Computed values

Compound & Space group & Case & Functional & Remark & Result \\
\hline
bilayer-stepped, H-terminated 4H-SiC(0001) & - & band of the Si-H stretch of SiH bonded to three C (one mode per cell) at the reacting site before the step H* + H* → H2(g) (at an atom of a step's edge and the lower terrace's nearest (C-H and Si-H); with very narrow terraces), in-plane cell area of 2.6 nm² & PBEsol & - & average length of the bonds undergoing the stretching vibration 1.507 angstrom \\
Al at the coincidence interface of Ru(0001) with Ta-terminated WC-type TaN(0001) & - & one solute atom per 1.01 nm², matched at 16:13 surface cells, rotated by 13.9°, TaN strained by 2.2% and 2.2% & RPBE & the same calculation in r2SCAN missed its lab check; an idealized interface, with no sites tried inside the TaN; the conductor would break within itself first & Rice-Wang strengthening energy per solute atom (positive = strengthening, negative = embrittling), solute remaining on the TaN surface 0.42 eV \\
vanadium disilicide (VSi2) & #180 & Si-on-vanadium antisite & r²SCAN + dilute-defect thermodynamics with r²SCAN vibrations & not checked against measurements & log₁₀ of the thermal-equilibrium defect concentration per lattice site at 400 °C at exact stoichiometry -23.7; lg cd at thermal equilibrium, 400 °C, +0.2 at.% Si off stoichiometry, cd per lattice site -5.6; lg cd at thermal equilibrium, 400 °C, +0.2 at.% V off stoichiometry, cd per lattice site -35.8 \\
gas-phase dissociative ionization e⁻ + Mg(NH2)(NEtMe) → Mg(NH2)⁺ + NEtMe + 2 e⁻ & - & - & CCSD(T)//ωB97X-D3(BJ) & not checked against measurements & thermodynamic threshold energy at 0 K 10.15 eV \\
fluorinated monoclinic HfO2(-111) at a coverage of 18.3 F nm⁻² & - & one impact of a neutral 25 eV F atom, normally incident, aimed 1.14 Å from F at height 1.0 Å and 1.30 Å from Hf at depth 0.5 Å, substrate temperature 0 K, depths relative to the highest substrate atom, negative above it & r²SCAN molecular dynamics & one trajectory, not a mean & projectile kinetic energy at 26.7 fs 13.28 eV; projectile kinetic energy at 32.2 fs 11.76 eV; projectile kinetic energy at 39.6 fs 5.00 eV; projectile kinetic energy at 93.7 fs 0.60 eV; projectile kinetic energy at 177.8 fs 0.28 eV; projectile kinetic energy at 239.6 fs 0.30 eV \\
the aqueous cleavage of the Al-Sb bond of Al(OH)2(H2O)-SbH2 (a cluster model of AlSb) by OH⁻ & - & 3 further explicit waters, etchant at 1 mol/L, hydrolysis & PBE0-D3(BJ)/SMD//B3LYP-D4 & this method missed its lab check; the change with temperature is unreliable; the metal has fewer neighbors than in many solids, so may react far more easily than its film; the metal may hold too few waters; ωB97M-V's barriers on metals are below measured ones & log10 of the Eyring rate constant per bond (s⁻¹) at 80 °C and 1 M etchant 11.4 \\
reaction Ru(C6H6)(chd)(g) + 5/2 (CH3)3CNH2(g) → Ru(s) + 39/4 C2H4(g) + 5/2 HCN(g) & - & chd: 1,3-cyclohexadiene & optB88-vdW//rev-vdW-DF2 & this method missed its lab check, putting depositions too far uphill & E_elec(products) − E_elec(reactants) 10.09 eV; ΔG_rxn (200 °C, each gas at 1 bar) 2.10 eV; ΔG_rxn (300 °C, each gas at 1 bar) 0.63 eV; ΔG_rxn (400 °C, each gas at 1 bar) -0.83 eV \\
atomic fluorine adsorbed on molybdenum (110) with carbon preadsorbed at 8.9 atoms/nm² & - & in-plane cell area 1.12 nm² & rev-vdW-DF2 & the surface itself rearranges; the layer rearranges into a lower form than its reference; the layer has a lower arrangement that the search missed; may include a further rebuilding of the surface & closest F(ads)–Mo(surf) contact 1.87 angstrom \\